With r²SCAN+rVV10, we obtain for Ir₂AgZn₆Al intermetallic in R-3m a D_calc of 10.91 g/cm^3, an energy above the lowest-energy combination of other phases of 122 meV per atom, an E_coh per atom of 3.45 eV per atom and a total density of states (TDOS) at EF of 0.26 per eV per atom.
Calculations on ZrAu2Al2 in P-3m1 with r²SCAN yield a magnetic moment per atom of 0.0 μ_B/atom.
With r²SCAN, we obtain for La₂Cr₂B₃ (lanthanum chromium boride) in R-3m a calculated VBM–CBM gap of 0.0 eV.
With r²SCAN, we obtain for ScNi intermetallic in Pm-3m a D_calc of 5.53 g/cm^3, an energy above the lowest-energy combination of other phases of -48 meV per atom, an E_coh per atom of 4.81 eV per atom and a total density of states (TDOS) at EF of 0.65 per eV per atom.
Calculations on L21 AlTiMn₂ (double counting: fixed, bands: r2scan, kelvin: 600) with r²SCAN+DMFT at 600 K with a fixed double counting yield a magnetic-ion character at the poorer band edge in DMFT, set to 0 if gapless or if a wide band determines the gap of 0.00 %.
With r²SCAN+rVV10, we obtain for Sc₂Ge₂TeF₁₃ in P-1 a heat of formation of -3.1 eV per atom.
With r²SCAN, we obtain for Co₄CuC₄ (cobalt copper carbide) in I4/m a cell volume per atom of 10 A^3/atom.
With r²SCAN, we obtain for V7Ni in Pm-3 (remark: the magnetic order is undecided) a maximum atomic magnetic moment μ_max of 0.14 μB, a Js of 0.15 T, a Fermi-level spin polarization magnitude of 4 % and a lowest energy among non-FM spin configurations, referenced to FM of 1 meV per magnetic atom.
With r²SCAN, we obtain for NiMnN2 in R-3m (remark: the magnetic order is undecided) a maximum atomic magnetic moment μ_max of 2.44 μB, a Js of 0.31 T, a Fermi-level spin polarization magnitude of 76 % and a lowest energy among non-FM spin configurations, referenced to FM of -3.9 meV per magnetic atom.
With r²SCAN, we obtain for Zr3TaRe6Zn2 in P3m1 a magnetic moment per atom of 0.0 μ_B/atom.
With r²SCAN, we obtain for AcS₂ (actinium sulfide) in P4/mbm a magnetic moment per atom of 0.0 μ_B/atom.
Calculations on Ba₂Sb (barium antimonide) in P2₁/c with r²SCAN+rVV10 yield a maximum atomic magnetic moment μ_max of 0.05 μB and a Js of 0.00 T.
With HSE, we obtain for CsBi₅Co₆O₁₇ (cesium bismuth cobalt oxide) in C2 a calculated smallest direct gap of 1.19 eV.
With r²SCAN, we obtain for the (10-10) surface of Mn₆WO₁₂ (manganese tungsten oxide) in R-3 a surface energy σ of 0.7 J/m².
Calculations on In2WO3 in R-3 with r²SCAN yield a D_calc of 7.25 g/cm^3, an energy above the lowest-energy combination of other phases of 116 meV per atom and an E_coh per atom of 5.00 eV per atom.
Calculations on HfAl intermetallic in P4/mmm with r²SCAN yield a magnetic moment per atom of 0.0 μ_B/atom.
With r²SCAN, we obtain for KBiIrO₆ (potassium bismuth iridium oxide) in P312 a modulus of rigidity (G) of 21 GPa and a Young's modulus of 55 GPa.
Calculations on FeGe in Cmcm with r²SCAN yield a D_calc of 7.12 g/cm^3, an energy above the lowest-energy combination of other phases of 170 meV per atom, an E_coh per atom of 4.15 eV per atom and a total density of states (TDOS) at EF of 0.57 per eV per atom.
Calculations on Sc₂Ge₂Te₅ in Cm with r²SCAN+rVV10 yield a heat of formation of -0.8 eV per atom.
Calculations on TiVN₂ (titanium vanadium nitride) in P2/c with r²SCAN yield a calculated VBM–CBM gap of 0.0 eV.
Calculations on Al₃BO₆ in Pnma with r²SCAN yield a calculated VBM–CBM gap of 6.5 eV.
With r²SCAN, we obtain for ScZn₄Ge₂ (scandium zinc germanide) in Pnma a heat of formation of -0.2 eV per atom.
Calculations on CrSn3P4 in P1 with r²SCAN+rVV10 yield a magnetic moment per atom of 0.0 μ_B/atom.
With r²SCAN+rVV10, we obtain for Cu₃AlAs₂ (copper aluminum arsenide) in P-4m2 a heat of formation of 0.0 eV per atom.
Calculations on Zn₂SnSb₂ (zinc tin antimonide) in Cmcm with r²SCAN+rVV10 yield a heat of formation of 0.0 eV per atom.
Calculations on Li4Lu7HfTa4O23N in P1 with r²SCAN yield a calculated VBM–CBM gap of 4.1 eV.
Calculations on Bi₂CoO₅ (bismuth cobalt oxide) in Pmc2₁ with r²SCAN+U+rVV10 yield a D_calc of 8.76 g/cm^3 and an energy above the lowest-energy combination of other phases of 81 meV per atom.
Calculations on FeGeTe3 in Cmc21 with r²SCAN+rVV10 yield a heat of formation of 0.0 eV per atom.
With r²SCAN, we obtain for the (102) surface of Be3Zn3P4 in Pm a surface energy σ of 0.6 J/m².
Calculations on GeSeS3 in Cmcm with r²SCAN+rVV10 yield a D_calc of 3.15 g/cm^3, an energy above the lowest-energy combination of other phases of 83 meV per atom and an E_coh per atom of 3.36 eV per atom.
Calculations on SiF4 in I-43m with r²SCAN+rVV10 yield a modulus of rigidity (G) of 6 GPa and a Young's modulus of 15 GPa.
Calculations on Fe₈Rh₃Pd intermetallic in Immm with r²SCAN yield a maximum atomic magnetic moment μ_max of 3.27 μB, a Js of 2.06 T, a Fermi-level spin polarization magnitude of 62 % and a lowest energy among non-FM spin configurations, referenced to FM of 176 meV per magnetic atom.